DFT results

LDA run on Si4C (space group Imma) finished: heat of formation = 0.49 eV atom⁻¹
MACE-MPA-0 (machine-learned potential) run on ZnIn2PbO6 (space group P-6m2) finished: heat of formation = -1.32 eV atom⁻¹
PBE run on Mn2Pd3Ni3 (space group P-4m2) finished: heat of formation = -0.14 eV atom⁻¹
TPSS run on ordered Cd0.6Mg0.4Se0.8Te0.2 (space group Cm) (remark: doubtful: it includes the strain energy of another functional's geometry) finished: heat of formation = -0.83 eV atom⁻¹
LDA run on ordered NiSi0.25Ge0.75 (space group I4mm) (remark: doubtful: it includes the strain energy of another functional's geometry) finished: heat of formation = -0.30 eV atom⁻¹
PET-MAD-S 1.6 (machine-learned potential) run on CSi5N8 (space group I-4) finished: heat of formation = -0.80 eV atom⁻¹
SevenNet-l3i5 (machine-learned potential) run on La3Zn (space group Pm-3m) finished: heat of formation = -0.09 eV atom⁻¹
MACE-MPA-0 (machine-learned potential) run on ordered In0.75Al0.25N (space group R3m) finished: heat of formation = -0.24 eV atom⁻¹
LDA run on TiWS3Se (space group P3m1) (remark: doubtful: it includes the strain energy of another functional's geometry) finished: heat of formation = -1.06 eV atom⁻¹
r²SCAN run on Pb2CGe (space group P-4m2) finished: heat of formation = 0.97 eV atom⁻¹
PET-OMat-S (machine-learned potential) run on Al2WHfN4 (space group P3m1) finished: heat of formation = -0.85 eV atom⁻¹
rev-vdW-DF2 run on ordered GeS0.25Te0.75 (space group Pm) finished: heat of formation = -0.14 eV atom⁻¹